{"compound": "Cd6MgTe7", "space_group": "R3m", "method": "PBEsol", "lowest optical phonon frequency at Γ (imaginary shown as negative) [cm⁻¹]": 16.04, "lattice thermal conductivity at room temperature, averaged over x, y and z [W m⁻¹ K⁻¹]": 4.070, "phonon thermal conductivity perpendicular to the c-axis at room temperature [W m⁻¹ K⁻¹]": 4.244, "κph ∥ c at room temperature [W m⁻¹ K⁻¹]": 3.722, "lattice thermal conductivity (κxx + κyy + κzz)/3 at room temperature with one isotope per element [W m⁻¹ K⁻¹]": 4.128}
{"compound": "Sc3NiCu2", "space_group": "P4/mmm", "system": "on the lattice of Sc3NiZn2", "method": "optB88-vdW", "density of states within about 0.2 eV of the Fermi energy [states/eV per atom]": 0.807}